DFT results

We ran HSE06 on r²SCAN+rVV10 geometries on a freestanding HfO2 membrane with (001) faces and 2 cation layers, derived from the polar oIII polymorph (Pca2_1) (polar axis c, with 2 × (O replaced by 2 F) on each face per 26 Å² cell, faces named by its polarization as cut) (remark: not checked against measurements) and found that its polymorph energy of the bulk from which the slab was cut, measured from the monoclinic (P21/c) bulk is 72.4 meV per cation.
We ran PBEsol on r²SCAN+rVV10 geometries on a free-standing (112) film of 8 cation layers cut from tetragonal (P42/nmc) ZrO2 (indexed on a 3.6 × 3.6 × 5.2 Å cell, with 3 HF taken up on each face per 37 Å² cell) (remark: not checked against measurements) and found that its polymorph energy of the bulk from which the slab was cut, measured from the monoclinic (P21/c) bulk is 78.7 meV per cation.
We ran PBEsol on r²SCAN+rVV10 geometries on a freestanding Hf0.5Zr0.5O2 membrane with (001) faces and 6 cation layers, derived from the tetragonal P42/nmc polymorph (indexed on a 3.6 × 3.6 × 5.2 Å cell, Hf and Zr in alternate planes, in-plane lattice relaxed, with areas as cut, bare) (remark: not checked against measurements) and found that its polymorph energy of the bulk from which the slab was cut, measured from the monoclinic (P21/c) bulk is 106.7 meV per cation.